Computed values

* Au4Cu (I4/mmm), Pt substituting for Au (next to 8 Au and 4 Cu), 1 in 20: r2SCAN+SOC (remark: doubtful: the k-mesh, or the interpolation on it, may be too coarse) density of states N(E) averaged over approximately E$_{F}$ ± 0.4 eV 0.267 states/eV per atom
* Co$_{3}$Ga$_{2}$Ge$_{2}$ (Immm, #71): HSE06 density of states N(E) averaged over approximately E$_{F}$ ± 0.4 eV 0.288 states/eV per atom
* CCr$_{2}$Hf$_{4}$N$_{5}$ (P-3m1, #164), neutral vacancy on the nitrogen sublattice (VN) (next to 6 Cr), supercell of 48 atoms: r2SCAN density of states N(E) averaged over approximately E$_{F}$ ± 0.4 eV 0.239 states/eV per atom, spin polarization near the Fermi level -23.50 %, largest local magnetic moment (spin contribution) 2.503 μ_B
* Au5AgGa (P4/mmm), Al substituting for Ga, 1 in 4: r2SCAN density of states N(E) averaged over approximately E$_{F}$ ± 0.4 eV 0.272 states/eV per atom
* AsSb$_{4}$Te$_{7}$ (P-3m1, #164), chlorine incorporated on the tellurium sublattice (ClTe) (site 4 of 4), 3.57% Cl-doped: r2SCAN density of states N(E) averaged over approximately E$_{F}$ ± 0.4 eV 0.372 states/eV per atom
* NbWS2Te2, Cl substituting for S (next to 2 Nb and 1 W) in a sheet, 1 in 12: HSE06 (remark: doubtful: the cells may differ in a second way, such as a distortion that only some of them made, so their differences needn't come from the stated change) density of states N(E) averaged over approximately E$_{F}$ ± 0.4 eV 0.264 states/eV per atom
* Pd$_{5}$SnY (P4/mmm, #123), neutral palladium on the tin site (PdSn), supercell of 28 atoms: r2SCAN+SOC density of states N(E) averaged over approximately E$_{F}$ ± 0.4 eV 0.430 states/eV per atom
* Fe2Si (P-62m): HSE06 density of states N(E) averaged over approximately E$_{F}$ ± 0.4 eV 0.317 states/eV per atom, spin polarization near the Fermi level -31.12 %, largest local magnetic moment (spin contribution) 2.883 μ_B
* OPb$_{2}$Ti$_{6}$ (P-3m1, #164): r2SCAN+SOC density of states N(E) averaged over approximately E$_{F}$ ± 0.4 eV 0.937 states/eV per atom
* Nb$_{5}$Ta$_{2}$Ti (I4/mmm, #139): r2SCAN+SOC density of states N(E) averaged over approximately E$_{F}$ ± 0.4 eV 1.464 states/eV per atom
* PtPd9Au2 (P4/mmm): r2SCAN+SOC density of states N(E) averaged over approximately E$_{F}$ ± 0.4 eV 1.382 states/eV per atom
* HfNi2Cu (I4/mmm): HSE06 density of states N(E) averaged over approximately E$_{F}$ ± 0.4 eV 0.295 states/eV per atom
* C$_{5}$Si$_{4}$W (R3m, #160), neutral vacancy on the silicon sublattice (VSi) (site 2 of 4), supercell of 40 atoms: GFN1-xTB (tight binding) density of states N(E) averaged over approximately E$_{F}$ ± 0.4 eV 0.301 states/eV per atom
* O$_{5}$Ti$_{4}$ (I4/m, #87), tungsten incorporated on the titanium sublattice (WTi), 1 in every 16 substituted: PBEsol density of states N(E) averaged over approximately E$_{F}$ ± 0.4 eV 0.442 states/eV per atom
* SrRh6SiAs3 (P-6m2): PBEsol density of states N(E) averaged over approximately E$_{F}$ ± 0.4 eV 0.442 states/eV per atom
* Zr7C3N4 (Cm), neutral Zr vacancy (site 1 of 7), 42-atom cell: SOGGA density of states N(E) averaged over approximately E$_{F}$ ± 0.4 eV 0.254 states/eV per atom
* K3Pb2Cl8 (P-1): PBEsol density of states N(E) averaged over approximately E$_{F}$ ± 0.4 eV 0.313 states/eV per atom
* AuInNi$_{2}$ (P4/mmm, #123): r2SCAN+rVV10 (remark: doubtful: the average over energy may be far from the value at the Fermi level itself, and can even change the other way) density of states N(E) averaged over approximately E$_{F}$ ± 0.4 eV 0.540 states/eV per atom
* Au$_{2}$CuPd$_{5}$ (Pbam, #55), neutral vacancy on the palladium sublattice (VPd) (site 1 of 3), supercell of 32 atoms: r2SCAN+SOC density of states N(E) averaged over approximately E$_{F}$ ± 0.4 eV 1.028 states/eV per atom
* Ir$_{2}$Si (Pnma, #62), antimony incorporated on the iridium sublattice (SbIr) (site 1 of 2), 1 in every 16 substituted: HSE06 density of states N(E) averaged over approximately E$_{F}$ ± 0.4 eV 0.330 states/eV per atom
* Ag$_{9}$Mg$_{2}$Sr (R-3m, #166), neutral vacancy on the strontium sublattice (VSr), supercell of 48 atoms: r2SCAN+SOC density of states N(E) averaged over approximately E$_{F}$ ± 0.4 eV 0.302 states/eV per atom
* PbPt$_{5}$Si (P4/mmm, #123): r2SCAN density of states N(E) averaged over approximately E$_{F}$ ± 0.4 eV 0.207 states/eV per atom
* α-elemental chromium: SCAN+rVV10 density of states N(E) averaged over approximately E$_{F}$ ± 0.4 eV 0.661 states/eV per atom
* BiOSc$_{2}$ (P4/nmm, #129), neutral vacancy on the oxygen sublattice (VO), supercell of 32 atoms: PBEsol density of states N(E) averaged over approximately E$_{F}$ ± 0.4 eV 0.472 states/eV per atom